DFT results

| Compound | Space group | Case | Theory | Remark | Result |
|---|---|---|---|---|---|
| Ge$_{4}$SeS$_{3}$ | P$\bar{1}$ | cadmium substituting for germanium, ordered alloy, Wyckoff position 2i, coordinated by 3 S at an average distance of 2.44 Å | r²SCAN+rVV10 | this charge state isn't settled | distance from the Cd atom to its nearest neighbour, S (charge -2) 2.65 Å; displacement of the Cd atom from the lattice site (charge -2) 0.36 Å |
| m-HfO$_{2}$(001), bare and reconstructed, then with O replaced by 2 F at 0.9 per nm² | - | recoil ejection of HfF from the surface, E$_{kick}$ = 18.98 eV away from the surface along its normal, on HfF as a whole incl. bridging ligands, single run, 5 Hf-O and 1 F-Hf anchoring bonds, Hf 1.20 Å below the topmost atom, 1.06 nm² cell, 0 K, fragment tracked as kicked atoms with attached ligands, dissociated ones removed | r²SCAN molecular dynamics | - | magnetic moment within the departing fragment's atomic spheres (at 13.65 fs) 0.00 μB; magnetic moment within the departing fragment's atomic spheres (at 24.95 fs) 0.00 μB; magnetic moment within the departing fragment's atomic spheres (at 39.68 fs) 0.00 μB; magnetic moment within the departing fragment's atomic spheres (at 55.91 fs) 0.00 μB; magnetic moment within the departing fragment's atomic spheres (at 73.56 fs) 0.00 μB; magnetic moment within the departing fragment's atomic spheres (at 95.94 fs) 0.00 μB |
| low-density amorphous InGaZnO$_{4}$ (4.75 g/cm³) | - | Zn atom (neighbours O at 1.83, 1.85 and 2.40 Å; nearest metal In at 2.80 Å; 2.42 Å from the defect) at an O vacancy holding one H (charge 0; as H on metal; the missing O was bonded to 2 In and 1 Zn; nearest metals In at 1.6 Å, Zn at 2.4 Å, In at 2.4 Å, Ga at 3.0 Å and In at 3.7 Å) | DFT-r2SCAN | a learned potential made the glass; it may ionize in a larger cell; this form is never the stable one in HSE06 | net s spin on the atom (in its PAW sphere) 0.028 electrons; net p spin on the atom (in its PAW sphere) 0.045 electrons; net d spin on the atom (in its PAW sphere) 0.022 electrons |
| the reaction MoCp(CO)(NO)* → Mo(CO)(NO)* + (Cp)* on Mo(111) | - | - | harmonic transition-state theory on optB88-vdW//rev-vdW-DF2 | the same calculation in rev-vdW-DF2 missed its lab check on barriers; DFT didn't follow the whole path | log10 of the forward rate constant in s⁻¹ (200 °C) 1.3; log10 of the forward rate constant in s⁻¹ (300 °C) 3.4; log10 of the forward rate constant in s⁻¹ (400 °C) 4.8; log10 of the backward rate constant in s⁻¹ (300 °C, per site at unit coverages) 2.3 |